Simulation summary

Compound, System, Functional, Remark, Quadrupole coupling C_Q of ⁷¹Ga [MHz]
amorphous InGaZnO_x (In/Ga/Zn molar ratio 4/2/3), "Ga atom (bonded to 4 O at 1.81 to 1.97 Å), defect-free, quenched sample 5", r²SCAN with semicore states, such values missed their lab check; a learned potential made the glass, 18.9